According to r2SCAN+SOC, a (110)-oriented surface of WTi$_{3}$Mo$_{2}$C$_{6}$ (space group C2/m, monoclinic) (8.6 Å thick film) (remark: doubtful: it includes the strain energy of another functional's geometry) has a surface energy σ of 2.3 J/m2.

At the MEAM (force field) level, MoPd$_{3}$ (space group I4/mmm, tetragonal) shows an elastic constant C$_{44}$ of 87.01 GPa and a Hill-averaged Poisson ratio of 0.371.

According to PET-OMat-S (machine-learned potential), Sn$_{6}$SSe$_{5}$ (space group C2/m, monoclinic) has a G$_{H}$ of 22.39 GPa, a VRH Young's modulus of 58.21 GPa, a Hill-averaged Poisson ratio of 0.300, a longitudinal sound speed in the polycrystalline material of 3.684 km/s, an aggregate shear-wave velocity V$_{S}$ of 1.970 km/s and a Debye temperature Θ$_{D}$ from the average sound velocity of 217.5 K.

At the HSE06 level, a (001)-oriented surface of Tl$_{2}$ZnF$_{4}$ (space group I4/mmm, tetragonal) (20.7 Å thick film) shows a surface energy σ of 0.1 J/m2.

At the PBEsol level, a (110)-oriented surface of RhPdNiAl (space group F$\bar{4}$3m, cubic) (4.2 Å thick film) shows a N(E) within ~0.2 eV of E$_{F}$ of 1.168 states/eV per atom, a spin polarisation in the vicinity of the Fermi level of -60.22 % and a largest on-site spin moment of 0.615 μ_B.

According to HSE06, an Ir$_{\mathrm{Al}}$ center in chalcopyrite copper aluminum diselenide (space group I$\bar{4}$2d, tetragonal) (1 out of 10) (remark: doubtful) has a calculated largest gap near E$_{F}$ of 0.410 eV and a calculated energy gap between occupied and unoccupied states of 0.410 eV. Measurements on undoped CuAlSe2 (chalcopyrite, I-42d) find a band gap of 2.7 eV (direct).

At the r2SCAN level, Heusler TiFe$_{2}$Sn shows a calculated VBM–CBM gap of 0.4 eV.

According to r2SCAN, a Pd$_{\mathrm{Cu}}$ center (next to 4 Ag and 8 Cu) in AgCu$_{3}$ (space group C2/m, monoclinic) (dopant: Pd, 8.33%) has an a-axis length of 8.689 Å, a b lattice parameter of 2.691 Å, a cell parameter along the c axis of 4.625 Å, a ⟨d⟩ from the doped site to its 12 NNs of 2.667 Å and a per-atom volume change ΔV/V$_{0}$ of 1.940 %.

According to mTASK, Mo$_{2}$O$_{2}$ICl$_{7}$ (space group P1, triclinic) has an electron effective mass m* of 1.72 m0.

At the r2SCAN+SOC level, Zr substituting for Y in YNi5B2 (space group Immm) (1 in 4) shows a N(E) within ~0.4 eV of E$_{F}$ of 0.511 states/eV per atom.

According to r2SCAN, a neutral V$_{\mathrm{Sr}}$ center (next to 3 Ca, 12 Rh and 1 Sr) in Sr$_{3}$CaRh$_{8}$ (space group Cm, monoclinic) (pure-element reservoirs, 36-atom supercell) has an energy of formation of 3.0 eV.

At the PBEsol level, the (100) surface of ScAlN2 (space group P4/nmm) (12.3 Å film) shows a conduction band minimum below the vacuum level of 3.2 eV.

At the r2SCAN level, Ga substituting for Al in V6AlSn (space group Pm-3) (1 in 4) (remark: doubtful: the cells may be in different spin or electronic states, so their differences needn't come from the stated change) shows a N(E) within ~0.4 eV of E$_{F}$ of 1.114 states/eV per atom.

At the RS-DDH level, a Pd$_{\mathrm{Al}}$ center in tialite (aluminum titanate) (dopant: Pd, 25%) shows a calculated largest gap near E$_{F}$ of 2.806 eV, a calculated energy gap between occupied and unoccupied states of 2.806 eV, a total spin moment per cell of 1 μ_B and a largest on-site spin moment of 0.632 μ_B.

According to SevenNet-0 (machine-learned potential), a neutral V$_{\mathrm{Au}}$ center (site 1 of 7) in PdAu$_{14}$In (space group Amm2, orthorhombic) (pure-element reservoirs, 32-atom supercell) has an energy of formation of 0.2 eV.

According to rev-vdW-DF2, ZrNbS$_{3}$Te (space group Cm, monoclinic) has a N(E) within ~0.4 eV of E$_{F}$ of 0.542 states/eV per atom.

At the PBEsol level, a (110)-oriented surface of Mg$_{3}$ScNi$_{4}$ (space group P4/mmm, tetragonal) (4.4 Å thick film) shows a calculated VBM–CBM gap of 0.0 eV.

At the HSE06 level, Ga$_{2}$GeO$_{5}$ (space group Cmcm, orthorhombic) shows a calculated E$_{g}$ (direct) of 4.786 eV.

According to GLLB-SC, a (010)-oriented surface of BeZnS$_{2}$ (space group Pmn2$_{1}$, orthorhombic) (14.5 Å thick film) has a calculated VBM–CBM gap of 4.8 eV.

According to BEEF-vdW, a (001)-oriented surface of Li$_{3}$Ba$_{2}$TaN$_{4}$ (space group C2/c, monoclinic) (9.6 Å thick film) has an E$_{vac}$ − E$_{VBM}$ of 2.7 eV.

At the PBEsol level, an Au$_{\mathrm{Zn}}$ center (site 2 of 2) in Zn$_{3}$Ta$_{2}$O$_{8}$ (space group C2/c, monoclinic) (1 out of 6) shows a ΔE$_{sub}$ of 4.7 eV.

At the GAM level, Sr$_{4}$O$_{2}$TeSe (space group Amm2, orthorhombic) shows an electron effective mass m* of 0.28 m0.

At the PBEsol level, Nb$_{3}$SiC (space group Cmcm, orthorhombic) shows a N(E) within ~0.4 eV of E$_{F}$ of 0.435 states/eV per atom.

According to vdW-DF-cx, a neutral V$_{\mathrm{O}}$ center in Rb$_{2}$Cd$_{2}$OSe$_{2}$ (space group C2/m, monoclinic) (pure-element reservoirs, 28-atom supercell) (remark: doubtful: it includes the strain energy of another functional's geometry) has an energy of formation of 2.8 eV.

At the MACE-MPA-0 (machine-learned potential) level, Rh$_{3}$Ag$_{4}$ (space group I4/mmm, tetragonal) shows a volume of 16 Å³/atom.

According to HSEsol, a (010)-oriented surface of TiAlV$_{2}$C$_{4}$ (space group C2/m, monoclinic) (4.4 Å thick film) (remark: doubtful: the cells may differ in a second way, such as a distortion that only some of them made, so their differences needn't come from the stated change) has a N(E) within ~0.2 eV of E$_{F}$ of 0.112 states/eV per atom.

At the HSE06 level, a neutral V$_{\mathrm{As}}$ center (site 1 of 3) in Ga$_{7}$As$_{5}$Sb$_{2}$ (space group Imm2, orthorhombic) (pure-element reservoirs, 28-atom supercell) (remark: doubtful: it includes the strain energy of another functional's geometry) shows an energy of formation of 3.5 eV.

At the PBEsol level, a (110)-oriented surface of Fe$_{5}$GaAl$_{4}$ (space group P4/mmm, tetragonal) (4.0 Å thick film) shows a workfunction of 4.5 eV.

According to r2SCAN+D3(BJ)-ATM, a neutral Tl vacancy in RbTlS5 (space group Cm) (28-atom cell, from the pure elements) has an energy of formation of 1.7 eV.

At the vdW-DF3-opt1 level, a neutral V$_{\mathrm{Tc}}$ center in Cs$_{2}$TcBr$_{4}$I$_{2}$ (space group I4/mmm, tetragonal) (periodic cell with 36 atoms) (remark: doubtful: a missing or small moment may come from starting with too little spin, or none) shows a N(E) within ~0.4 eV of E$_{F}$ of 0.809 states/eV per atom.

At the HSE06 level, a neutral V$_{\mathrm{Br}}$ center (site 2 of 2) in Na$_{2}$AgSbBr$_{6}$ (space group R3, rhombohedral) (pure-element reservoirs, 30-atom supercell) (remark: doubtful: it includes the strain energy of another functional's geometry) shows an energy of formation of 2.2 eV.

At the r2SCAN level, a neutral Si$_{\mathrm{Ti}}$ center in TiNi$_{5}$Si (space group P4/mmm, tetragonal) (periodic cell with 28 atoms) shows a mean outward relaxation of the nearest neighbours around the defect of -0.038 Å and a displacement d$_{max}$ of the most displaced host atom of 0.048 Å.